Computed values

TmMn2O5 in Pbam, no. 55, gap: HSE06, wavelength: 365, thickness: 500 by an independent-particle absorption spectrum (r2SCAN, shifted to HSE06's gap) (remark: 4f levels left out) => calculated height of the onset of absorption above the band gap 0.04 eV, refractive index at 365 nm 2.57, birefringence at 365 nm 0.340
GaAlSb2 in P-4m2, no. 115 by an independent-particle absorption spectrum (r2SCAN, shifted to HSE06's gap) => calculated height of the onset of absorption above the band gap 0.22 eV, birefringence at 589 nm 0.026, refractive index at 589 nm 4.31
hexagonal YGaO3 in P63cm, no. 185, gap: HSE06, wavelength: 589, thickness: 500 by an independent-particle absorption spectrum (r2SCAN, shifted to HSE06's gap) => calculated height of the onset of absorption above the band gap 0.24 eV, refractive index at 589 nm 1.94, birefringence at 589 nm 0.007